Calculated properties

Within DFT-HSE06, interstitial H near the interface of GeO2 on Ge(111) (5.8 Å into the amorphous GeO2 from interface 1, bonded to 1 O at charge +1, bonded to 1 O at charge -1) (remark: one site in one model; one charge is only metastable; includes a wider rearrangement of the stack; the H stays a proton, with its electrons on the stack's own atoms; its depth differs with its charge; this method missed its lab check) is found to have an ε(+1/-1) − E_VBM, a-GeO2 of 4.28 eV and a trap depth below the conduction band of amorphous GeO2, +1/-1 transition of 0.91 eV.